- Ti on Hf's site near the interface of amorphous HfO2 on amorphous SiO2, 0.4 Å into the amorphous HfO2 from interface 2, at a site bonded to 7 O: HSE06 (remark: one site in one model; the glass itself may hold the carrier; includes a wider rearrangement of the stack; not converged with the cell's size; this method missed its lab check) transition level above valence band of amorphous HfO2 (-1/-3) 4.67 eV, transition level below conduction band of amorphous HfO2 (-1/-3) 0.89 eV, transition level above valence band of amorphous SiO2 (-1/-3) 5.14 eV, transition level below conduction band of amorphous SiO2 (-1/-3) 2.33 eV, transition level above valence band of amorphous HfO2 (-3/-4) 5.20 eV, transition level below conduction band of amorphous HfO2 (-3/-4) 0.35 eV
- a-HfO$_{2}$/a-Al$_{2}$O$_{3}$ interface with a nearby oxygen vacancy, site in the amorphous HfO$_{2}$ film, 1.7 Å off interface 2, bonds to 1 aluminum and 2 hafnium: TASK (remark: one site in one model; the glass itself may hold the carrier; not converged with the cell's size; the same calculation in HSE06 missed its lab check) transition level above valence band of amorphous HfO2 (0/-1) 4.39 eV